Computed values

Fe2Pd8Al (100) (space group C2/m), d_slab = 6.6 Å by PBEsol+SOC → work function Φ 4.56 eV
Pb3SnSe2Te2 (space group P4mm), In substituting for Sn (InSn), on 1 of 4 sublattice sites by rVV10 → energy of substitution 0.22 eV
CoPS (010) (space group P2_1/c), d_slab = 5.3 Å by DFT-r2SCAN → EA 4.82 eV
YPdGa2 (space group Cmcm) by optPBE-vdW → DOS within ~0.4 eV of EF 0.438 states/eV per atom
Nb2TiSe6, As substituting for Se (AsSe) (next to 1 Nb and 2 Ti) in a sheet, on 1 of 18 sublattice sites by r²SCAN+rVV10 (remark: doubtful) → energy of substitution 1.32 eV
MgScCu4 (space group F-43m) by DFT-PBEsol → heat of formation -0.23 eV atom⁻¹
InSnBr3 (space group R-3) by DFT-PBEsol (remark: without LO-TO splitting) → highest phonon wavenumber at q = 0 (without LO–TO splitting) 143 1/cm
1T-TaS2 by vdW-DF3-opt1 → DOS within ~0.4 eV of EF 0.473 states/eV per atom
VMo4 (100) (space group C2/m), d_slab = 18.9 Å by DFT (LDA) (remark: doubtful: it includes the strain energy of another functional's geometry) → specific surface energy 3.27 J m⁻²
MgTaGe (space group P4/nmm) by DFT (LDA) → theoretical energy gap 0.00 eV
KHSe3 (space group P-1) by RS-DDH+SOC → theoretical widest band gap in the vicinity of the Fermi level 1.492 eV, theoretical energy gap between occupied and unoccupied states 1.492 eV
ordered Rb0.5K2.5As (11-20) (space group P3m1), d_slab = 11.5 Å by HSEsol → EA 2.11 eV